DFT results

formula  symmetry  case  theory  remark  result
FePd8Cu2  C2/m  -  PBEsol+DMFT  -  largest long-lived d-shell local moment in the paramagnetic state 3.030 Bohr magnetons; largest instantaneous d-shell magnetic moment 3.130 Bohr magnetons
GaAlNSb  Cm  Cm order with 58% unlike pairs  BEEF-vdW  doubtful: a label or description may not fit the structure that was computed  theoretical band gap 0.00 eV